cyclo[CCHCHCHCH] adsorbed on Ru(10-15) | RPBE//rev-vdW-DF2 (remark: the same calculation in rev-vdW-DF2 missed its lab check) | ΔEf [CH4(g)/H2(g) reference] 5.66 eV